Crystal, Symmetry, Case, Theory, Remark, Result
tetragonal Ag2CdSiTe4, I-42m, "(100) surface, 6.3-Å-thick slab", HSE06, -, average nearest-neighbor distance ⟨dNN⟩ 2.607 Å; film thickness measured between the outermost atomic centers 5.669 Å; shortest interatomic contact 2.526 Å
rhombohedral Ag2CoSn3Se8, R-3m, "neutral missing Se atom (VSe) (next to 1 Ag and 3 Sn), 28-atom cell, μi = μi(pure element)", LDA, doubtful: it includes the strain energy of another functional's geometry, E_f 1.65 eV
hexagonal Ba4Rh2AuZn, P-6m2, "neutral missing Au atom (VAu), periodic cell with 32 atoms", HSE06, -, density of states N(E) averaged over approximately EF ± 0.4 eV 0.585 states/eV per atom
trigonal Mg6IrBi2, P31m, -, r²SCAN, -, density of states N(E) averaged over approximately EF ± 0.4 eV 0.359 states/eV per atom
FeRh5Ga4, P4/mmm, "(110) surface, 8.4 Å film", PET-OMat-S (machine-learned potential), -, surface energy 1.33 J m⁻²
trigonal SrIrGaO6, P312, -, HSE03, -, density of states N(E) averaged over approximately EF ± 0.4 eV 0.183 states/eV per atom
monoclinic Sc5Ga2N7, C2/m, -, HSE06, -, calculated width of the largest electronic gap close to EF 1.772 eV; calculated HOMO-LUMO gap 1.772 eV
SrZnAsF, P4/nmm, -, HSE06, -, cell volume per atom 19.4 Å³/atom